Simulation summary

- gallium monoxide (GaO) in Imm2, no. 44, under uniaxial strain of +1% in the [010] direction, other dimensions fixed: GGA-PBEsol lowest zone-center optical phonon frequency (negative if imaginary) 131.2 cm-1, average ε∞ 4.602, long-wavelength refractive index n∞ averaged over polarisation directions 2.145
- ScPdGa5 in P4/mmm, no. 123: GGA-PBEsol lowest zone-center optical phonon frequency (negative if imaginary) 89.01 cm-1
- SnPb4Se2Te3 in R3m, no. 160: PET-OMAD-S (machine-learned potential) lowest zone-center optical phonon frequency (negative if imaginary) 31.63 cm-1
- AgAuZnSiSe4 in I-4, no. 82: r²SCAN lowest zone-center optical phonon frequency (negative if imaginary) -28.90 cm-1
- Si4GeSn3 in Pmm2, no. 25, -0.8% isotropic strain within the (010) plane: HSE lowest zone-center optical phonon frequency (negative if imaginary) 68.88 cm-1
- K2Na2MgZn3P4 in Fmm2, no. 42, uniaxially strained by +1% along [100]: GGA-PBEsol lowest zone-center optical phonon frequency (negative if imaginary) 95.46 cm-1
- Th2N2Se in P-3m1, +2% uniaxial strain along [1-100]: r²SCAN lowest zone-center optical phonon frequency (negative if imaginary) 96.14 cm-1, average ε∞ 7.364, long-wavelength refractive index n∞ averaged over polarisation directions 2.714
- LaSr4 in R-3m: PET-OMAD-S (machine-learned potential) lowest zone-center optical phonon frequency (negative if imaginary) 71.13 cm-1
- c-hafnium(IV) nitride: r²SCAN lowest zone-center optical phonon frequency (negative if imaginary) 91.37 cm-1, average ε∞ 10.08, long-wavelength refractive index n∞ averaged over polarisation directions 3.174, birefringence n∥ − n⊥ relative to the optic axis 0.000
- Ga3Al2AsSb4 in R3m, no. 160, uniaxially strained by -1.6% along [0001]: r²SCAN lowest zone-center optical phonon frequency (negative if imaginary) 35.44 cm-1
- Rb2Li4PSb in Pmm2: optPBE-vdW lowest zone-center optical phonon frequency (negative if imaginary) 39.38 cm-1
- Li2Nb2Se3S in P3m1, no. 156: GGA-PBEsol lowest zone-center optical phonon frequency (negative if imaginary) 49.24 cm-1
- CsRbTeF6 in P3, no. 143: r²SCAN lowest zone-center optical phonon frequency (negative if imaginary) 42.96 cm-1, average ε∞ 2.360, long-wavelength refractive index n∞ averaged over polarisation directions 1.536, birefringence n∥ − n⊥ relative to the optic axis -0.053
- SrMgAg2Si2 in P-3m1, no. 164: GGA-PBEsol lowest zone-center optical phonon frequency (negative if imaginary) 73.16 cm-1
- ilmenite-type calcium stannate, (0001) biaxial strain, ε∥ = +2%, ε⊥ = 0: r²SCAN lowest zone-center optical phonon frequency (negative if imaginary) 152.5 cm-1, average ε∞ 3.635, long-wavelength refractive index n∞ averaged over polarisation directions 1.907, birefringence n∥ − n⊥ relative to the optic axis -0.105
- AlB2-type ZrB2 in P6/mmm, +6.75% shear strain between [11-20] and [1-100]: GGA-PBEsol lowest zone-center optical phonon frequency (negative if imaginary) 433.4 cm-1
- fct CoPt, uniaxially strained by -1% along [001]: r²SCAN lowest zone-center optical phonon frequency (negative if imaginary) 159.8 cm-1
- NaGaAs in C2/m, no. 12, under 6 GPa pressure: BLYP+D3(BJ) lowest zone-center optical phonon frequency (negative if imaginary) 85.74 cm-1
- cobalt phosphosulfide (CoPS) in Pmn21, no. 31, uniaxially strained by -1% along [100]: HSE lowest zone-center optical phonon frequency (negative if imaginary) 205.6 cm-1
- iron(III) niobate (FeNbO4) in Pnc2, no. 30, lattice parameters set to ScNbO4 values: SevenNet-0 (machine-learned potential) lowest zone-center optical phonon frequency (negative if imaginary) 87.36 cm-1
- AgTi4 in I4/mmm, no. 139, strained +1.5% in shear between [100] and [001]: r²SCAN lowest zone-center optical phonon frequency (negative if imaginary) 98.86 cm-1
- Cu3Zn2Al in Cmmm, no. 65: HSE lowest zone-center optical phonon frequency (negative if imaginary) 23.59 cm-1
- boron nitride (BN) in Fmm2, no. 42: vdW-DF3-opt2 lowest zone-center optical phonon frequency (negative if imaginary) 740.4 cm-1
- wurtzite indium antimonide, -1.5% isotropic strain within the (0001) plane: r²SCAN lowest zone-center optical phonon frequency (negative if imaginary) 30.13 cm-1, mean κ_lat (T = 300 K) 13.16 W/m·K, 300 K lattice thermal conductivity (LTC) transverse to the c axis 12.95 W/m·K, c-axis lattice thermal conductivity at 300 K 13.58 W/m·K, orientation-averaged phonon thermal conductivity at 300 K for isotopically pure material 13.22 W/m·K [measured: InSb (F-43m): thermal conductivity = 18 W/(m K) (1e+17 carriers per cm³, 273 K, n-type); unstrained InSb (F-43m): thermal conductivity = 16 W/(m K) (300 K, lattice part), thermal conductivity = 0.17 W/(cm K) (273 K)]